First-principles data

- shorted capacitor of polar (Pca21) Hf0.5Zr0.5O2 (001) on Ti-ended TiN(111) and under Ir(111), 8 cation planes thick, ordered alloy, rock-salt TiN and fcc Ir strained to fit the film, abrupt single-domain model, polarization counted from cubic fluorite: r2SCAN+rVV10 (remark: not checked against measurements; the top electrode is strained by up to 6.9%; such voltages were far off in lab checks, mostly with the wrong sign) built-in potential at zero displacement field (top minus bottom electron barrier) 1.67 V
- transition state in the aqueous cleavage of the Ge-Ge bond of Ge(GeH3)3-GeH3 (a cluster model of germanium) by acid hydrolysis with H3O⁺, 3 further explicit waters, etchant at 1 mol/L, direct path with no adduct; at this point: Ge-O forms, Ge-Ge breaks and 2 H transfers: ωB97M-V/SMD//B3LYP-D4 Wiberg bond index (WBI) for the Ge-Ge bond to the departing group 0.51, central Ge atomic charge (IAO) 0.00 e, intrinsic atomic orbital (IAO) charge of the departing germanium 0.42 e
- the reaction N2H4* → NH2NH* + H* on Ir(111) precovered with 3.1 acac per nm², 1.61 nm² cell, acac: acetylacetonate: RPBE//rev-vdW-DF2 (remark: the layer rearranges into a higher form than its reference, and a lower one may exist; the layer has a lower arrangement that the search missed; the barrier may be too high, as the path starts above the reactants' lowest state; the search may have missed a lower arrangement of the layer) barrier height from the adsorbed reactant to the transition state 1.06 eV
- germanium, pair made of a lattice vacancy and indium on a lattice site (VGe–InGe), at the measured lattice, charge -2, spin 1/2, about C2h symmetry, nucleus: Ge with 3 Ge at 2.45 to 2.50 Å and 1 In at 2.86 Å, with the most spin, mean of 4 alike: PBEsol on HSE06 geometries (remark: probably depends on the cell's size; sensitive to the k-mesh; the isotropic part lacks core polarization) a_iso(⁷³Ge) -39.8 MHz, anisotropic ⁷³Ge hyperfine coupling constant b (A∥ = a + 2b) -3.54 MHz
- α-cristobalite SiO2(101) surface with 4.9 single silanol groups per nm², band of the symmetric C-H stretch of CH3 bonded to N (4 modes per cell) at the reacting site after the step Hf-O-H* + SiH(NMe2)3 → Hf-O-SiH(NMe2)2* + HNMe2 (earlier: HfCl4 binds at O-H and loses Cl as HCl, then H2O replaces the grafted group's Cl with OH, releasing HCl (three times)), 1.6 nm² surface cell: DFT (PBEsol) (remark: not checked against measurements; the product may have lower forms; rough, from few k-points) integrated IR absorption intensity per cell, summed over both in-plane polarisations 200 km/mol
- free-standing (101) slab of tetragonal (P42/nmc) Hf0.5Zr0.5O2 with 6 cation layers, indexed on a 3.6 × 3.6 × 5.2 Å cell, Hf and Zr in alternate planes, bare, doped with 1 Si for Hf per 45 Å² cell, dopants in the outermost cation layer: r2SCAN on r2SCAN+rVV10 geometries (remark: not checked against measurements; the doped film is only metastable) energy of solution of silicon from α-cristobalite, releasing monoclinic HfO2 0.532 eV per Si, change in vacuum-level discontinuity on dopant incorporation (surface near the dopants minus remote surface) 0.12 eV
- (001)-oriented monoclinic HfO2 after surface hydroxylation (7.6 × 10¹⁴ OH/cm² in bridging sites), surface Hf atom (bonded to 6 O, and to N of the adsorbate; 1.0 Å below the adsorbate-free surface's top heavy atom) beside reacted HfCp(NMe2)3 (turned into C11H24HfN3 (with H from the slab, on Hf and O)), adsorbed at an areal density of 0.95/nm²: r2SCAN on r2SCAN+rVV10 geometries (remark: other products may be lower) Bader charge on Hf in the ground state 2.64 e, net Bader charge of the core-ionized hafnium atom, core-hole charge included 2.75 e
- cubic nickel monoaluminide (space group Pm-3m), K impurity, rich limits from the elemental reference phases or the onset of spontaneous vacancy formation, neglecting secondary compound phases: PBEsol on r2SCAN geometries (remark: the same calculation in r2SCAN missed its lab check; may not be converged with the cell's size; this route is in doubt) Q (V_Ni mechanism, equilibrium, Ni-rich, from the most stable site) 5.53 eV, equilibrium activation energy for diffusion by the Ni vacancy mechanism, relative to its most stable site (Al-rich limit) 2.49 eV
- single Sb adatom on clean AlN(10-10): DFT (PBEsol) (remark: the same calculation in r2SCAN+rVV10 missed its lab check on barriers) activation energy for adatom hopping along the easiest direction 0.519 eV
- cuprite copper(I) oxide, pair made of a magnesium substitutional on copper and a magnesium substitutional on copper (MgCu–MgCu), charge +2, atom: Mg with 4 O at 2.00 to 2.03 Å, part of the defect: r2SCAN ΔSCF (remark: such values missed their lab check, which had only other elements; the frozen core may make Mg's shifts 10 to 20% too large) Mg 2p BE shift referenced to the magnesium-on-copper defect with charge +1 0.78 eV, initial-state contribution to the Mg 2p core-level shift relative to substitutional Mg on the Cu site in charge state +1 0.85 eV, final-state relaxation contribution to the Mg 2p BE shift (reference: Mg on the Cu sublattice at charge +1) -0.07 eV
- amorphous oxide of In and Ga in the atomic ratio 3:1, O atom (bonded to 2 In and 1 Ga; to 2 In and 2 Ga without the defect; 2.32 Å from the defect) at an O vacancy (charge +2; the missing O was bonded to 2 In and 2 Ga; nearest metals Ga at 2.2 Å, Ga at 2.3 Å, In at 2.3 Å, In at 2.4 Å and Ga at 3.6 Å): r2SCAN meta-GGA (remark: not checked against measurements; a learned potential made the glass; without the cell's charged background, about 0.2 eV higher per unit of positive charge; with the core hole its sign may differ) initial-state ΔBE(O 1s) vs. the O mean in the defect-free film 0.00 eV, initial-state oxygen 1s core-electron binding energy minus that of the same atom without the defect 0.18 eV
- alpha-Al2O3 (space group R-3c), F on O's site next to Zr on Al's site, in its lowest form at each charge: HSE06 hybrid DFT (remark: the supercell may bias an open shell's anisotropy; not checked against measurements) ∂E^f/∂ε_biax, (001) plane, tensile ε > 0, q = +1, E_F = VBM -256 meV/%, lowest slope of formation energy vs. tensile strain among defect orientations, uniaxial stress along [100], charge +1, Fermi level at the valence band maximum -118 meV/%, maximum strain derivative of the defect formation energy over orientations, uniaxial tension along [100], charge state +1, Fermi level at the VBM -60 meV/%
- an extra Sn atom in amorphous In2O3, charge +4, mean over cells: r2SCAN meta-GGA (remark: a learned potential made the glass) Bader atomic charge of Sn at the migration starting point 2.52 e, total spin moment at the initial state (IS) of the hop 0.0 μB, d_NN(Sn) in the initial state of migration 2.01 angstrom, distortion energy of the amorphous matrix in the initial state of migration 7.29 eV
- bare h-La2O3(0001), C atom (in C4F3; bonded to 2 C, and to La of the surface) of reacted hexafluorobutadiene (split into 3 × F (on La) and C4F3 (on La and O)), adsorbed at an areal density of 0.83/nm²: r2SCAN ΔSCF on r2SCAN+rVV10 geometries (remark: not checked against measurements; other products may be lower) initial-state part of the C 1s shift (relative to C bonded to 2 C and F in gaseous C4F6) -2.92 eV
- Sb_1 on Pd(100): RPBE (remark: the same calculation in r2SCAN+rVV10 missed its lab check on barriers; the program warned about an electronic state; the slab's magnetism may be an artefact) activation energy for adatom hopping along the easiest direction 1.119 eV, E_a (exchange mechanism, adatom with surface atom) 0.818 eV
- atomic I adsorbed on Si-terminated C54-TiSi2(111) precovered with 4.4 CH3CH(CH3)O per nm², supercell area of 1.36 nm²: optB88-vdW//rev-vdW-DF2 (remark: the same calculation in rev-vdW-DF2 missed its lab check on clean surfaces; the surface itself rearranges; the layer rearranges into a higher form than its reference, and a lower one may exist; the layer has a lower arrangement that the search missed; the search may have missed a lower arrangement of the layer) binding energy to the surface (negative if bound) -2.12 eV, ΔΔE_ads vs. clean surface (positive = weaker binding) 0.32 eV
- amorphous Si2N2O with 1.7 NH2, 3.4 OH and 3.4 NH per nm², etch step (*NH)2(*O)Si(OH) + HF(g) → (*NH)2(*O)SiF + H2O(g) (HF replacing OH), at the Si that starts bonded to O at 1.62, O at 1.66, N at 1.70 and N at 1.73 Å, whose 1.62 Å bond breaks, 1.18 nm² cell: rev-vdW-DF2//r2SCAN+rVV10 (remark: not checked against measurements; one patch of a glass that a learned potential made; one site of one small amorphous model; the surface is metastable, as it has a lower form) adsorption energy E_ads before reaction (negative = exothermic) -0.82 eV
- amorphous oxide of In and Zn in the atomic ratio 1:5, Zn atom (bonded to 4 O at 1.98 to 2.02 Å) (the higher in coupling of 2 such), defect-free, melt-quenched sample 5: r2SCAN with semicore states (remark: such values missed their lab check; a learned potential made the glass) ⁶⁷Zn quadrupolar coupling constant C_Q 18.9 MHz
- SiH2Cl2* on Ni/Si-terminated NiSi(111) bearing 1.9 pre-adsorbed N,N′-dimethylacetamidinate (Me-amd) ligands per nm², 1.54 nm² cell, Me-amd: N,N'-dimethylacetamidinate: RPBE//rev-vdW-DF2 (remark: the same calculation in rev-vdW-DF2 missed its lab check on clean surfaces; an adsorbed state may be short-lived; the search may have missed a lower arrangement of the layer) binding energy to the surface (negative if bound) 0.08 eV
- Ni2Si (space group Pnma), Ge migration by the vacancy mechanism, on Ni's site, paired with a vacancy of Ni, axes b < a < c: r2SCAN meta-GGA (remark: this method missed its lab check) extrinsic diffusion activation energy (fixed vacancy concentration) 0.85 eV
- SiO2/4H-SiC(11-20) interface, C atom (bonded to 1 H at 1.09 Å and 3 Si at 1.85 to 1.88 Å; bonded to the added H; 2.2 Å into the 4H-SiC from the interface) at a Si vacancy with added 2 H (charge -1; spin moment 1 μB; 2.1 Å into the 4H-SiC from the interface) in a stack: HSE06 ΔSCF (remark: atoms' shifts narrowly missed their lab check; one small model of the interface; the mean of any spin-split line) ΔBE(C 1s) vs. the interior average of defect-free 4H-SiC -0.50 eV
- the second transition state in the aqueous cleavage of the Ge-Ge bond of Ge(OGeH3)2(GeH3)-GeH3 (a cluster model of germanium under its native oxide) by OH⁻, 3 further explicit waters, etchant at 1 mol/L, associative path; at this point: Ge-Ge breaks: B3LYP-D4/C-PCM internuclear distance of the scissile Ge–Ge bond to the leaving group 3.256 angstrom, unsigned wavenumber of the imaginary mode 63 cm⁻¹
- amorphous Y2Si2O7, one triplet O2 molecule, at one cell's lowest site, centred 2.44 Å from the nearest atom of the undisturbed glass, closest contact O to Y 2.51 Å, at rest: r2SCAN+rVV10 (remark: a learned potential made the glass; the search can miss sites where the gas takes an electron or reacts) molecular Bader charge -0.14 e, fraction of the gas-phase spin moment remaining localized on the molecule 0.93, intramolecular bond length 1.233 angstrom, maximum host-atom displacement 0.13 angstrom, glass strain energy 0.13 eV
- Ga2O3 in the amorphous state, O atom (bonded to 3 Ga at 1.84 to 1.96 Å), defect-free, melt-quenched sample 7: LAK on r2SCAN geometries (remark: such values missed their lab check; a learned potential made the glass) oxygen-17 quadrupolar coupling C_Q 5.76 MHz